Relaxed structures from a DFT study of the aqueous cleavage of the Si-Si bond of SiF3-SiH2CH3 (a cluster model of carbon-doped silicon) by HF2⁻; 3 further explicit waters

They can include metastable forms and fragments. Learned potentials proposed many of the starting structures.

The reactants' complex (1 C, 5 F, 12 H, 3 O and 2 Si atoms, charge -1, singlet), relaxed in B3LYP-D4 in a continuum of water:
23
pbc="F F F"
C 0.188 2.812 1.381
Si 0.026 2.341 -0.419
Si -1.672 0.773 -0.737
F -1.441 -0.486 -1.716
F -2.837 1.549 -1.584
F -2.559 0.285 0.518
F -0.049 -0.474 0.509
F -0.04 -0.481 2.887
O -0.93 -3.015 0.097
O 2.248 -1.003 -0.77
O 1.113 -3.357 -1.834
H 0.477 1.945 1.991
H 0.954 3.596 1.493
H -0.768 3.206 1.762
H 1.275 1.774 -0.984
H -0.346 3.527 -1.238
H -0.042 -0.459 1.89
H -0.74 -3.505 0.911
H -0.64 -2.094 0.282
H 1.425 -0.761 -0.284
H 2.395 -0.264 -1.38
H 1.601 -2.546 -1.572
H 0.361 -3.366 -1.203

The products' complex (1 C, 5 F, 12 H, 3 O and 2 Si atoms, charge -1, singlet), relaxed in B3LYP-D4 in a continuum of water:
23
pbc="F F F"
C 0.076 -2.268 -0.704
Si -1.245 -1.944 -1.982
Si 0.3 2.343 -0.416
F 0.632 2.677 1.201
F 1.372 1.004 -0.339
F -0.173 1.839 -1.956
F -0.837 3.59 -0.464
F 1.524 3.336 -0.991
O 2.075 -0.415 1.844
O -0.596 -0.256 2.334
O -1.083 1.207 0.247
H -0.379 -2.474 0.278
H 0.731 -1.39 -0.603
H 0.69 -3.136 -0.991
H -2.165 -3.103 -2.128
H -2.078 -0.769 -1.594
H 0.39 -0.357 2.3
H -1.479 0.625 -0.424
H 1.939 0.147 1.05
H -0.656 -1.65 -3.315
H -0.777 0.242 3.147
H 2.633 0.113 2.435
H -0.895 0.64 1.072

An intermediate (1 C, 5 F, 12 H, 3 O and 2 Si atoms, charge -1, singlet), relaxed in B3LYP-D4 in a continuum of water:
23
pbc="F F F"
C 0.458 0.596 -1.794
Si 1.893 0.432 -0.599
Si 2.143 -1.678 0.395
F 3.648 -1.201 1.065
F 1.587 -2.034 1.905
F 2.867 -2.964 -0.332
F 0.61 -2.242 -0.243
F -3.176 -0.367 -0.668
O -0.948 0.99 2.07
O -2.335 2.192 0.006
O -1.652 -1.334 0.902
H 0.591 -0.086 -2.649
H -0.488 0.337 -1.296
H 0.379 1.625 -2.179
H 3.17 0.79 -1.283
H 1.738 1.419 0.513
H -2.687 1.348 -0.349
H -1.743 2.521 -0.688
H 0 1.186 2.011
H -2.507 -0.823 -0.006
H -1.368 1.533 1.359
H -0.857 -1.703 0.454
H -1.323 -0.538 1.405

An intermediate (1 C, 5 F, 12 H, 3 O and 2 Si atoms, charge -1, singlet), relaxed in B3LYP-D4 in a continuum of water:
23
pbc="F F F"
C 1.727 -1.49 1.894
Si 1.097 0.206 2.455
Si -0.553 1.152 1.028
F -1.099 -0.499 0.559
F 0.611 1.112 -0.304
F -0.117 2.775 1.374
F -1.706 1.748 -0.131
F -1.793 1.181 2.213
O -2.432 0.756 -2.494
O 1.322 -0.691 -2.12
O -1.134 -1.329 -1.812
H 2.093 -1.437 0.855
H 0.911 -2.23 1.922
H 2.549 -1.863 2.528
H 0.656 0.044 3.884
H 2.309 1.09 2.57
H -2.185 1.23 -1.662
H -1.144 -1.093 -0.823
H -1.669 -0.549 -2.226
H 1.199 0.037 -1.464
H 1.549 -0.255 -2.956
H -2.037 1.271 -3.216
H -0.153 -1.165 -2.074
